Computed values

| Compound | Case | Method | Remark | Result |
|---|---|---|---|---|
| a-Ga-Zn-O (cation ratio Ga:Zn = 1:1) | hydroxyl's O at interstitial H (charge +1) | r²SCAN ΔSCF | a learned potential made the glass; some sites include a lasting rearrangement of the glass | scatter (1σ) of the core-level O 1s binding-energy shift (over 32 sites) 0.35 eV |
| thermal ALD of cobalt on Co(0001) with CoCl2 as the precursor and 1,3-cyclohexadiene as the co-reactant | doses: 10 Pa for 2 s then 100 Pa for 10 s, with 5 s purges, chd: 1,3-cyclohexadiene | a mean-field microkinetic model on optB88-vdW//rev-vdW-DF2 (worse than guessing on published processes) | this model missed its lab check; growth may be false or begin too cold, as the functionals may put it too far downhill; saturation is unsure, as dense layers rebuild the surface; no growth of Co, with solid CoCl2 favoured | net Co growth per cycle (100 °C) 0.00 atoms/nm²; net Co growth per cycle (200 °C) 0.00 atoms/nm² |
| gas-phase insertion Ti(N(CH3)2)2Cl2 + SiCl2 → Ti(N(CH3)2)2(SiCl3)Cl | - | ωB97X-D3(BJ) | - | Ti-Cl distance (broken bond, in the product) 3.86 Å; Ti-Cl Mayer bond order (broken bond, in the product) 0.04; Ti-Si distance (new bond in the product) 2.49 Å; Ti-Si Mayer bond order (new bond in the product) 0.87; Si-Cl distance (new bond in the product) 2.06 Å; Si-Cl Mayer bond order (new bond in the product) 1.14 |
| bare Ta(110) | ordered monolayer of the thiol C11H22S (R-SH → RS* + ½ H2, R = undec-10-enyl), 4.35 molecules per nm², 1 per cell | rev-vdW-DF2 | not checked against measurements | reaction energy per molecule (from the uncoated surface and the gas, negative if favourable) -3.59 eV; reaction energy per area (from the uncoated surface and the gas, negative if favourable) -15.6 eV/nm²; work function of the uncoated surface 4.98 eV |
| reaction SiH2Cl2* → SiH2Cl* + Cl* on Si-terminated Mo3Si(110) precovered with 3.7 N(CH3)2 per nm² | lateral cell area: 1.35 nm² | rev-vdW-DF2 | this method missed its lab check on clean surfaces' barriers; the layer rearranges into a higher form than its reference, and a lower one may exist; the search may have missed a lower arrangement of the layer | activation barrier from the adsorbed reactant 0.35 eV; reverse activation barrier from the separately adsorbed products 0.35 eV; energy of the transition state relative to the gas-phase reactant -0.85 eV; energy of the transition state less that on the clean surface, both relative to the gas 0.40 eV |
| a-InGaZnO (In:Ga:Zn = 3:1:1) | O atom (bonded to 3 In and 1 Zn; to 3 In without the defect; 3.39 Å from the defect) at interstitial H (charge +1; as a hydroxyl; nearest metals In at 2.6 Å, Ga at 2.7 Å, In at 2.7 Å, In at 2.8 Å and In at 2.8 Å) | r²SCAN | not checked against measurements; a learned potential made the glass; without the cell's charged background, about 0.2 eV higher per unit of positive charge; with the core hole its sign may differ | initial-state O 1s binding-energy shift (relative to its element's mean in the defect-free film) 0.06 eV; initial-state O 1s binding-energy shift (relative to the same atom without the defect) 0.63 eV |
| COOH adsorbed on the Mo(321) surface precovered with 9.0 × 10^14 CO/cm² | lateral cell area: 1.11 nm² | rev-vdW-DF2 | this method missed its lab check on clean surfaces; the layer rearranges into a higher form than its reference, and a lower one may exist; the layer has a lower arrangement that the search missed; the search may have missed a lower arrangement of the layer | formation energy (against H2O(g), CH4(g) and H2(g)) 0.76 eV; change in adsorption energy from the clean surface (positive if weaker) 0.38 eV |
| α-quartz SiO2 | Ir interstitial defect (Ir_{i}), charge +3, atom: Ir with 6 O at 2.05 to 2.23 Å, part of the defect | r²SCAN | - | Bader charge of Ir (ground state) 1.38 e |